First-principles data

Compound & Symmetry & Theory & Remark & Result \\
\hline
Ge₂SO₃ & P2₁ & HSE06 hybrid DFT & doubtful & hole conductivity effective mass (directional harmonic mean) 3.643 m0 \\
Mg₃RbCs₂H₉ & R3̄m & r2SCAN meta-GGA & - & hole conductivity effective mass (directional harmonic mean) 1.173 m0; ω_max(Γ) of the simulation cell 1256 cm^-1; mixing enthalpy with respect to R3̄m CsMgH₃ and R3̄m RbMgH₃ 0.681 meV per atom \\
Zn₂STe & P3m1 & SCAN & - & hole conductivity effective mass (directional harmonic mean) 0.280 m0 \\
Cd₂Si₂P₃As & C2 & GGA-PBEsol & - & hole conductivity effective mass (directional harmonic mean) 0.224 m0; arithmetic mean of the Voigt and Reuss shear moduli 38.21 GPa; Young's modulus (Voigt–Reuss–Hill average) 98.66 GPa; Poisson's ratio (Voigt–Reuss–Hill average) 0.291; longitudinal sound velocity v_l (polycrystalline) 5.475 km/s \\
Ca2BiSbO6 & C2/m & r2SCAN meta-GGA & doubtful & hole conductivity effective mass (directional harmonic mean) 1.283 m0 \\
SrSbAsO₆ & P312 & mBJ & doubtful & hole conductivity effective mass (directional harmonic mean) 7.646 m0 \\
AlRbC₂O₆ & R3̄ & r2SCAN-L & doubtful & hole conductivity effective mass (directional harmonic mean) 4.231 m0 \\
K3VSe4 & I-43m & TM & - & hole conductivity effective mass (directional harmonic mean) 0.894 m0 \\
GaBAsSb & Cc & r2SCAN meta-GGA & - & hole conductivity effective mass (directional harmonic mean) 0.144 m0 \\
Ra₂Ba₄As₃I₃ & P1̄ & SOGGA & doubtful & hole conductivity effective mass (directional harmonic mean) 1.207 m0 \\
NaAlS2 & P-3m1 & LMBJ & doubtful & hole conductivity effective mass (directional harmonic mean) 0.868 m0 \\
Ag2CdGeSe3Te & Cm & mBJ & doubtful & hole conductivity effective mass (directional harmonic mean) 0.348 m0 \\
Pd₄Zr₃Sb₄ & I4̄2m & HSE06 hybrid DFT & doubtful & hole conductivity effective mass (directional harmonic mean) 0.386 m0 \\
AlGa₃SbAs₃ & Amm2 & r2SCAN meta-GGA & - & hole conductivity effective mass (directional harmonic mean) 0.129 m0 \\
Al₆GaSb₄As₃ & R3m & DFT-LDA & - & hole conductivity effective mass (directional harmonic mean) 0.173 m0 \\
In4Al3PAs6 & R3m & r2SCAN meta-GGA & - & hole conductivity effective mass (directional harmonic mean) 0.181 m0 \\
Pb₇S₂Se₂Te₃ & R3̄m & DFT-LDA & doubtful & hole conductivity effective mass (directional harmonic mean) 0.130 m0 \\
Ga₄InN₅ & I4̄m2 & r2SCAN+SOC & doubtful & hole conductivity effective mass (directional harmonic mean) 0.341 m0 \\
HfAlScMgN₄ & P2/m & SCAN & - & hole conductivity effective mass (directional harmonic mean) 0.612 m0 \\
LiAg₃S₂ & R3̄m & DFT-LDA & - & hole conductivity effective mass (directional harmonic mean) 1.302 m0 \\
Ca₂CdSbBi & Cmc2₁ & r2SCAN meta-GGA & - & hole conductivity effective mass (directional harmonic mean) 0.138 m0 \\
InScAg₂S₄ & I4̄ & r2SCAN meta-GGA & - & hole conductivity effective mass (directional harmonic mean) 2.065 m0; ω_max(Γ) of the simulation cell 348.6 cm^-1; mixing enthalpy with respect to I4̄2d AgInS₂ and I4̄2d AgScS₂ 5.957 meV per atom \\
Mg₂Cd₂S₃Se & Pmm2 & LMBJ & doubtful & hole conductivity effective mass (directional harmonic mean) 0.969 m0 \\
InNaCs₂Br₅Cl & I4mm & r2SCAN+D3(BJ) & doubtful & hole conductivity effective mass (directional harmonic mean) 1.240 m0 \\